Calculated properties

β-trisilicon tetranitride, defect pair of a C-on-Si substitution and a Hf-on-Si substitution, overall spin moment 1 μB when the defect charge is +1, 0 μB when it is 0, metastable arrangement when it is 0 | r2SCAN (remark: such energies were too low in their lab check) | vertical PL energy, conduction band electron captured by the defect at q = +1: 3.58 eV | vertical hole photoionization energy of the defect in charge state +1: 1.41 eV
HfZrO4 in Pc, Pt on Hf's site, polar orthorhombic phase, Hf and Zr in alternate (001) planes, charge -1, spin 1/2, about C1 symmetry, nucleus: O with 1 Pt at 2.07 Å, 2 Zr at 2.18 to 2.27 Å and 1 Hf at 2.26 Å, 2.07 Å from the atom with the most spin | HSE06 | oxygen-17 hyperfine interaction tensor eigenvalue closest to zero: -5.69 MHz | ¹⁷O A-tensor eigenvalue of intermediate magnitude: -5.92 MHz | principal component of A(¹⁷O) with the largest absolute value: -12.8 MHz | core-polarisation term of the isotropic ¹⁷O HFCC: 1.30 MHz
NH2- and H-passivated Si(100)-2×1 with one of each per dimer, lined up on opposite sides of the dimer row, reaction N-H* + SiH2(NEt2)2 → N-SiH2(NEt2)* + HNEt2 (first ligand exchange), 1.18 nm² supercell | rev-vdW-DF2//r2SCAN+rVV10 (remark: not checked against measurements; the by-product is still bonded) | reaction energy ΔEr before product desorption, referenced to the separated reactants: -0.13 eV | energy cost of releasing the product molecule from the surface into the gas phase: 0.33 eV
wurtzite zinc monoxide in P6_3mc, Ru-on-Zn substitution, spin-polarized, total moment 1 μB at charge state +3 and 0 μB at charge state +2 | DD-r2SCAN (remark: such barriers missed their lab check, and real ones can be far lower) | Marcus barrier for electron capture in charge state +3: 1.06 eV | classical h⁺ capture barrier (CCD curve crossing, q_initial = +2): 0.01 eV | Marcus hole-capture barrier, q = +2: 0.02 eV
Zn substituting for Ir in amorphous Ir45Ta55, avg. over sites | r2SCAN (remark: not checked against measurements; a learned potential made the glass; only 2 sites gave a value; sites were chosen for an easy hop of the host's atom) | dopant–vacancy pair binding energy, adjacent Ir vacancy, positive if attractive: -0.18 eV | migration energy for exchange with a neighbouring Ir vacancy: 0.87 eV
reaction of SiF3(NHSiF3) with H3PO4 in aqueous solution to form SiF3(NH2) and SiF3(OP(O)(OH)2), pure water as a continuum only, non-dissociated solutes at 1 mol/L | ωB97M-V/C-PCM//B3LYP-D4 (remark: checked against only a few measurements) | change in Gibbs energy on reaction at 25 °C: -31.8 kJ/mol
unsaturated bond on Ge coordinated by three O atoms close to where nitrided GeO2 meets the Ge(001) surface, 5.1 Å into the amorphous GeO2 from interface 1, total charge 0, reaction: Ge• + H2O → Ge-OH + H | LC-ωPBE (remark: one path at one site in one model; the released atom ends up bonded, not free; an end point may not be fully relaxed; the path dips below its end; not checked against measurements) | reaction energy: -0.04 eV
aqueous-phase [Ru(C2HO4)(H2O)5]+, octahedral, singlet, ligand bound by 1 carboxyl O, protonated at carboxyl O; ligand, in any protonation state: oxalate | B3LYP-D4/C-PCM with no outer waters | largest harmonic vibrational wave number ν̃: 3804 cm⁻¹
pristine Mo(110), band of the C-H stretch of CH2 bonded to C and three Mo (the lower in wavenumber of 2 such; one mode per cell) at the reacting site after the step Et* → CH2=CH2* + H* (earlier: Et is adsorbed alone), cell area 1.1 nm² | rev-vdW-DF2 (remark: not checked against measurements; the product may have lower forms) | IIR per cell (E ⊥ surface): 0.4 km/mol
glassy phosphosilicate network of composition Si32P4O74 with 0.125 P atoms per Si, reaction P=O + HCl → P(Cl)-OH of one molecule with one P=O bond, lowest-lying among such bonds considered | PBE0-D3(BJ) on r2SCAN+rVV10 geometries (remark: barely checked against measurements; the glass is a bond-switching model; probably about 0.2 eV too low, to judge by coupled cluster on molecules) | ΔE‡ (relative to the separated gas molecule and glass): 0.83 eV
Be-substituted polar orthorhombic Hf0.5Zr0.5O2 with Be on 3.12% of cation sites and 1.56% of the O sites vacant to compensate it, in-plane lattice fixed to the polar phase's (111) plane at -2% biaxial strain, most stable orientation of this phase, one Zr16Hf15BeO63 special quasirandom structure | HSE06 on r2SCAN+rVV10 geometries (remark: not checked against measurements) | computed band gap Eg (counting any defect levels): 5.51 eV
gas-phase ligand-exchange reaction ReCl5 + SiH2Cl2 → ReHCl4 + SiHCl3 | ωB97X-D3(BJ) | ΔS‡(298 K, 1 bar) from separated reactants on the triplet surface: -171.7 J/(mol K) | ZPE correction to ΔH‡ (triplet surface, relative to separated reactants): 3.0 kJ/mol